Q: What does HSE06 on r²SCAN+rVV10 geometries give for a freestanding HfO₂ membrane with (011) faces and 8 cation layers, derived from the monoclinic P21/c polymorph (in-plane lattice relaxed, with areas as cut, bare) (remark: not checked against measurements)?
A: The surface formation energy (mean of both faces) is 1.58 J/m², the energy difference E − Em (m: bulk monoclinic P21/c phase) is 460.4 meV per cation and the magnitude of the vacuum potential step across the slab is 0.01 eV.

Q: What does PBEsol on r²SCAN+rVV10 geometries give for a freestanding ZrO₂ membrane with (111) faces and 5 cation layers, derived from the monoclinic P21/c polymorph (with 4 × (O replaced by NH) on each face per 49 Å² cell) (remark: not checked against measurements)?
A: The surface formation energy (mean of both faces, relative to the crystal and free NH3 and H2O at 0 K) is 2.63 J/m², the E_rel w.r.t. bulk monoclinic P21/c, NH₃(g) and H₂O(g) at 0 K is 811.7 meV per cation and the E_sub per O replaced by NH (referenced to the clean slab, NH₃ consumed, H₂O formed, negative if favored) is 1.040 eV.

Task: estimate the HSE06 on r²SCAN+rVV10 geometries result for a substrate-free Hf₀.₅Zr₀.₅O₂ film 8 cation layers thick, cut parallel to the (100) plane of the tetragonal P42/nmc crystal (indexed on a 3.6 × 3.6 × 5.2 Å cell, Hf and Zr in alternate planes, with 3 × (O replaced by NH) on each face per 37 Å² cell) (remark: not checked against measurements; it may have no barrier to the lower form; only metastable).
Answer: surface formation energy (mean of both faces, relative to the crystal and free NH3 and H2O at 0 K) 2.60 J/m² and E_rel w.r.t. bulk monoclinic P21/c, NH₃(g) and H₂O(g) at 0 K 877.6 meV per cation